First-principles data

Q: What does PBEsol+D3(BJ) give for a neutral phosphorus vacancy (next to 4 Ga) in triclinic ordered Ga₀.₈Al₀.₂P₀.₄As₀.₆ (P1, #1) (30-atom cell, chemical potentials of the pure elements) (remark: doubtful: it includes the strain energy of another functional's geometry)?
A: The energy of formation is 3.36 eV.

Q: What does HISS give for a (112̄0)-oriented rhombohedral SrLa₂P surface (R3m, #160) (6.1 Å thick)?
A: The theoretical E_g is 0.00 eV.

Task: estimate the r2SCAN result for a neutral Zn vacancy (site 1 of 3) in MgAu6Zn5 (C2/m) (24-atom cell).
Answer: average outward breathing displacement of the defect's nearest neighbours -0.092 angstrom and maximum host-atom displacement Δr_max 0.146 angstrom

Task: estimate the BLYP result for a (0 1 0)-oriented monoclinic Ti₂Nb₃N₅ surface (C2/m, #12) (6.5 Å thick).
Answer: work function Φ 2.38 eV

Task: estimate the rev-vdW-DF2 result for a (112̄0)-oriented hexagonal Hf₂CSb surface (P6₃/mmc, #194) (8.4 Å thick).
Answer: mean density of states in a window of roughly ±0.2 eV centred on E_F 0.406 states/eV per atom

Task: estimate the r2SCAN+rVV10+SOC result for trigonal HfSnPtS₆ (P312, #149).
Answer: formation enthalpy -0.93 eV/atom

Q: What does PBEsol+SOC give for a (0 0 1)-oriented cubic SrPo surface (Fm3̄m, #225) (16.9 Å thick)?
A: The ionization energy is 3.72 eV.

Task: estimate the r2SCAN+rVV10 result for the (11-20) surface of NiCu5 (P-3m1) (7.5 Å film).
Answer: theoretical E_g 0.00 eV

Task: estimate the HSE06 result for magnesium substituting for zinc (4-fold site) in monoclinic LaZn₃In (C2/m, #12) (1 out of 18).
Answer: substitution energy E_sub 0.15 eV

Q: What does HSE06 give for tetragonal ThIrSi₃ (I4mm, #107)?
A: The mean density of states in a window of roughly ±0.2 eV centred on E_F is 0.291 states/eV per atom.

Task: estimate the r2SCAN result for orthorhombic ordered Cu₃Ag₂Zn₀.₅Cd₀.₅ (Amm2, #38).
Answer: Cd–neighbour distance averaged over the 12 closest atoms 2.745 angstrom

Q: What does HSE06 give for a (1 1 0)-oriented tetragonal AuGeP₂ surface (I4̄2d, #122) (9.8 Å thick)?
A: The work function Φ is 5.22 eV.

Task: estimate the HSE06 result for indium substituting for tin in tetragonal La₄SnSb₂ (I4̄2d, #122) (1 out of 4).
Answer: substitution energy E_sub 0.91 eV

Task: estimate the HSE06 result for monoclinic PbBiO₂F (P2₁/m, #11).
Answer: formation enthalpy -1.48 eV/atom

Task: estimate the r2SCAN result for rhombohedral ordered Mg₀.₂₅Cd₀.₇₅Te₀.₂₅Se₀.₇₅ (R3m, #160).
Answer: average electron effective mass 0.13 m₀

Q: What does r2SCAN+D3(BJ) give for zinc substituting for gallium in hexagonal ordered Ga₀.₅Al₀.₅Te (P6̄m2, #187) (1 out of 8) (remark: doubtful)?
A: The substitution energy E_sub is 0.43 eV.

Q: What does HSE06 give for a (1 1 0)-oriented monoclinic Au₄Sn₂Bi₃ surface (C2/m, #12) (7.9 Å thick) (remark: doubtful: it includes the strain energy of another functional's geometry)?
A: The surface energy γ is 0.36 J/m².

Task: estimate the PET-MAD-S 1.6 (machine-learned potential) result for orthorhombic Nb₆AgHg₃ (Amm2, #38).
Answer: G_VRH 37.62 GPa, aggregate Young's modulus Y (VRH) 102.8 GPa, largest normal-mode wavenumber at the simulation cell's Brillouin-zone center 213.1 cm⁻¹, mixing energy relative to Nb₃Ag₂ and Nb₃Hg₂ in the I4/mmm structure -12.18 meV atom⁻¹, VRH Poisson's ratio 0.367 and longitudinal wave velocity of the polycrystalline aggregate 3.995 km/s

Q: What does PBEsol give for Ti substituting for In in InGaAlN3 (P63mc) (1 in 8) (remark: doubtful)?
A: The substitution energy E_sub is -2.78 eV.

Task: estimate the r2SCAN result for tetragonal MgBeSnPbAs₄ (I4̄, #82).
Answer: stiffness matrix element C33 91.45 GPa, stiffness matrix element C44 38.88 GPa, mixing energy relative to MgBeSn₂As₄ and MgBePb₂As₄ in the I4̄ structure 5.833 meV atom⁻¹, VRH Poisson's ratio 0.275, longitudinal wave velocity of the polycrystalline aggregate 4.253 km/s and transverse sound velocity v_t of the polycrystalline aggregate 2.370 km/s

Task: estimate the r2SCAN+SOC result for a neutral C interstitial in ZrPd2 (I4/mmm) (27-atom cell, Zr-rich) (remark: doubtful: it includes the strain energy of another functional's geometry).
Answer: energy of formation 1.14 eV

Q: What does r2SCAN give for a (112̄0)-oriented rhombohedral CaTaN₂ surface (R3̄m, #166) (9.4 Å thick)?
A: The work function Φ is 2.34 eV.

Task: estimate the SevenNet-0+D3(BJ) (machine-learned potential) result for magnesium substituting for aluminum (next to 4 Sb) in trigonal GaAl₂PSb₂ (P3m1, #156) (1 out of 18).
Answer: substitution energy E_sub -0.08 eV

Q: What does PBEsol give for Sr2Rh4BiSb3 (C222)?
A: The mean density of states in a window of roughly ±0.4 eV centred on E_F is 0.669 states/eV per atom.

Task: estimate the HSE06 result for a (0 0 1)-oriented orthorhombic MgSi₂O₅ surface (Cmcm, #63) (9.6 Å thick).
Answer: surface energy γ 0.84 J/m²

Q: What does TM give for a (1 0 0)-oriented tetragonal TiPd₂Sn surface (I4/mmm, #139) (8.5 Å thick)?
A: The mean density of states in a window of roughly ±0.2 eV centred on E_F is 1.026 states/eV per atom.

Q: What does PBEsol give for tetragonal ordered CuIn₀.₅Al₀.₅Se₂ (I4̄2m, #121)?
A: The a is 5.671 angstrom, the c-axis lattice parameter is 11.29 angstrom, the density ρ is 5.350 g/cc, the average distance from each atom to its closest neighbor is 2.425 angstrom and the minimum atomic pair distance r_min is 2.395 angstrom.

Q: What does r2SCAN give for neutral interstitial tin in hexagonal BaCuSn (P6̄m2, #187) (24-atom supercell)?
A: The maximum host-atom displacement Δr_max is 3.220 angstrom.

Task: estimate the r2SCAN+SOC result for tantalum substituting for niobium (11-fold site) in orthorhombic Nb₅Si₃ (Fmmm, #69) (1 out of 20) (remark: doubtful: it includes the strain energy of another functional's geometry).
Answer: substitution energy E_sub 0.13 eV

Task: estimate the HSE06+D3(BJ) result for a two-dimensional (2D) nanosheet of monoclinic CaSb₂O₄ (C2/m, #12) (2-layer-thick film).
Answer: theoretical E_g 3.75 eV

Task: estimate the rev-vdW-DF2 result for a neutral molybdenum-on-selenium antisite (site 3 of 5) in trigonal ordered MoS₀.₅Se₁.₂₅Te₀.₂₅ (P3m1, #156) (36-atom cell, chemical potentials of the pure elements).
Answer: energy of formation 4.48 eV

Task: estimate the SCAN+rVV10 result for monoclinic CdAt₂ (C2/m, #12).
Answer: theoretical widest gap in the density of states around E_F 1.446 eV and theoretical E_gap (HOMO-LUMO) 1.446 eV